Calculated properties

A niobium dopant on a zirconium site in zirconium silicide (ZrSi₂) (Cmcm, No. 63) was studied in PBEsol on r²SCAN geometries (remark: not checked against measurements), where its solution energy (against bulk Nb and bulk Zr) equals 0.94 eV.
Within optB86b-vdW on r²SCAN geometries, a hafnium dopant on a nickel site in nickel silicide (Ni₃Si) (Pm3̄m, No. 221) (chemical potentials bounded by the elemental phases or spontaneous vacancy formation, competing compounds not considered) (remark: not checked against measurements) is found to have a solution energy (Ni-rich, Hf from bulk Hf) of 0.59 eV and a solution energy (Si-rich, Hf from bulk Hf) of -0.01 eV.
Be on Si's site in NiSi (Pnma) (rich limits set by the pure elements or spontaneous vacancies, ignoring other compounds) was studied in optB86b-vdW on r²SCAN geometries (remark: not checked against measurements), where its solution energy (Ni-rich, Be from bulk Be) equals -0.58 eV and its solution energy (Si-rich, Be from bulk Be) equals 0.40 eV.
Within r²SCAN+rVV10, one triplet O2 molecule in amorphous HfO2 (at one cell's lowest site, centred 2.48 Å from the nearest atom of the undisturbed glass, closest contact O to Hf 2.45 Å) (remark: not checked against measurements; a learned potential made the glass; the search can miss sites where the gas takes an electron or reacts) is found to have a solution energy (from the free gas, negative if bound) of 0.34 eV and a zero-point correction to the solution energy of 0.05 eV.
One He atom in glassy WO₃ (most stable site in a single supercell, center 3.51 Å from the nearest unperturbed host atom, shortest guest–host distance d(He–O) = 3.50 Å) was studied in PBE0-D3(BJ) on r²SCAN+rVV10 geometries (remark: not checked against measurements; a learned potential made the glass; its cells are open ones, with large voids), where its solution energy (from the free gas, negative if bound) equals -0.04 eV.
Within RPBE on r²SCAN geometries, antimony in an interstitial position in tungsten silicide (WSi₂) (I4/mmm, No. 139) (remark: not checked against measurements; may not be converged with the cell's size; it pushes an atom of Si off its site) is found to have a solution energy (against bulk Sb) of 8.53 eV.
A potassium substitutional in Ag (Fm3̄m, No. 225) was studied in PBEsol on r²SCAN geometries (remark: not checked against measurements), where its solution energy (against bulk K) equals 1.44 eV.
Vanadium in an interstitial position in molybdenum nitride (Mo₂N) (I4₁/amd, No. 141) was studied in RPBE on r²SCAN geometries (remark: not checked against measurements; the host's order may not be its lowest; the perfect host can distort, which makes this less sure), where its solution energy (against bulk V) equals 4.41 eV.
The V_Ti–Br complex in Ti-Al compound TiAl₃ (I4/mmm, No. 139) (Br coordination: 3 Ti + 9 Al, one Al shifted from Al site to Ti site, includes vacancy creation, Br source: HBr (H₂ evolved), reference for removed Ti: pure element) was studied in RPBE on rescaled r²SCAN geometries (remark: not checked against measurements), where its solution energy (without zero-point energy) equals 4.26 eV and its solution energy (with zero-point energy from r2SCAN) equals 4.26 eV.
Within RPBE on r²SCAN geometries, a beryllium dopant on a nitrogen site in tantalum nitride (Ta₄N₅) (I4/m, No. 87) (most stable of the symmetry-inequivalent sites, chemical-potential limits from the pure elements or the onset of spontaneous vacancies, other compounds neglected) (remark: not checked against measurements) is found to have a solution energy (Ta-rich, Be from bulk Be) of 1.12 eV and a solution energy (N-rich, Be from bulk Be) of 2.54 eV.
an extra Co atom in amorphous La2O3 (charge 0, mean over cells' lowest sites) was studied in HSE06 on r²SCAN geometries (remark: not checked against measurements; a learned potential made the glass; charge or spin leaves the guest in some cells; the glass settled further in some cells; this method may prefer other sites), where its solution energy (against a free Co atom) equals -2.36 eV.
Within DD-PBE0 on r²SCAN geometries, rhodium interstitial in amorphous GeSe (+3 charge state, Fermi level at the middle of the gap, averaged over supercells using the most stable site in each) (remark: not checked against measurements; a learned potential made the glass) is found to have a solution energy (against a free Rh atom) of -5.24 eV.
one Ti atom inserted into a silicon-rich a-SiN:H network containing 13% hydrogen (in the 0 charge state, mean over the most stable site of each cell) was studied in HSE06 on r²SCAN geometries (remark: not checked against measurements; the glass is a bond-switching model), where its solution energy (against a free Ti atom) equals -4.01 eV.
Within DD-PBE0 on r²SCAN geometries, an extra Fe atom in fluorosilicate glass (SiOF) with 7% F (charge +3, Fermi level at mid-gap, mean over cells' lowest sites) (remark: not checked against measurements; the glass is a bond-switching model) is found to have a solution energy (against a free Fe atom) of 2.90 eV.
A chromium dopant on a cobalt site in cobalt silicide (CoSi₂) (Fm3̄m, No. 225) was studied in RPBE on r²SCAN geometries (remark: not checked against measurements), where its solution energy (against bulk Cr and bulk Co) equals 2.29 eV.
A manganese dopant on a rhodium site in rhodium silicide (RhSi) (Pnma, No. 62) was studied in optB86b-vdW on r²SCAN geometries (remark: not checked against measurements), where its solution energy (against bulk Mn and bulk Rh) equals 1.24 eV.
Rhodium in an interstitial position in vanadium nitride (V₂N) (P3̄1m, No. 162) was studied in r2SCAN (remark: not checked against measurements), where its solution energy (against bulk Rh) equals 4.41 eV.
A gold dopant on an iridium site in iridium oxide (IrO₂) (P4₂/mnm, No. 136) was studied in RPBE on r²SCAN geometries (remark: not checked against measurements), where its solution energy (against bulk Au and bulk Ir) equals 3.21 eV.
Within RPBE on r²SCAN geometries, a germanium dopant on a niobium site in niobium nitride (Nb₂N) (P3̄1m, No. 162) (remark: not checked against measurements) is found to have a solution energy (against bulk Ge and bulk Nb) of 2.82 eV.
Within r2SCAN, a cadmium dopant on a nitrogen site in niobium nitride (NbN) (P6̄m2, No. 187) (chemical potentials bounded by the elemental phases or spontaneous vacancy formation, competing compounds not considered) (remark: not checked against measurements; a structure wasn't relaxed in its final electronic state) is found to have a solution energy (Nb-rich, Cd from bulk Cd) of 10.24 eV and a solution energy (N-rich, Cd from bulk Cd) of 12.90 eV.
A chromium dopant on a molybdenum site in molybdenum silicide (MoSi₂) (I4/mmm, No. 139) (chemical potentials bounded by the elemental phases or spontaneous vacancy formation, competing compounds not considered) was studied in optB86b-vdW on r²SCAN geometries (remark: not checked against measurements; may not be converged with the cell's size), where its solution energy (Mo-rich, Cr from bulk Cr) equals 0.62 eV and its solution energy (Si-rich, Cr from bulk Cr) equals -0.76 eV.
Within r²SCAN+rVV10 on r²SCAN geometries, rhodium interstitial in amorphous Sc₂O₃ (-1 charge state, Fermi level at the middle of the gap, averaged over supercells using the most stable site in each) (remark: not checked against measurements; a learned potential made the glass; the glass settled further in some cells) is found to have a solution energy (against bulk Rh) of 2.98 eV and a solution energy (against a free Rh atom) of -2.81 eV.
A cadmium dopant on a platinum site in Pt-Al compound PtAl₂ (Fm3̄m, No. 225) (chemical potentials bounded by the elemental phases or spontaneous vacancy formation, competing compounds not considered) was studied in PBEsol on r²SCAN geometries (remark: not checked against measurements), where its solution energy (Pt-rich, Cd from bulk Cd) equals 3.06 eV and its solution energy (Al-rich, Cd from bulk Cd) equals 0.46 eV.
Sc on Ti's site in Ti2N (P42/mnm) was studied in PBEsol on r²SCAN geometries (remark: not checked against measurements), where its solution energy (against bulk Sc and bulk Ti) equals 0.50 eV.